r2SCAN gives Ca1 In3 Rh2 in Cmcm, orthorhombic a mean atoms-in-molecules (AIM) charge on Ca of 1.37 e, a mean atoms-in-molecules (AIM) charge on Rh of -0.99 e and a mean atoms-in-molecules (AIM) charge on In of 0.20 e. r²SCAN+rVV10 gives LaAmCl6 in P-6 a magnitude of ms(Am) with SOC of 5.64 μ_B and a total ms (with SOC) of 5.83 μB per formula unit. r2SCAN predicts that La2NiAu3Ge4 in P-4m2 has an interband contribution to ε2 at 0.5 eV of 61, an interband contribution to ε2 at 0.75 eV of 35, an interband contribution to ε2 at 1 eV of 21, an interband contribution to ε2 at 1.25 eV of 20, an interband contribution to ε2 at 1.5 eV of 22 and an interband contribution to ε2 at 2 eV of 19. r²SCAN shifted to the HSE06 gap gives Al1 P1 Se1 Zn1 in R3m, rhombohedral an ordinary refractive index at 589 nm of 2.71 and a real part of the refractive index for E ∥ c at 589 nm of 2.75.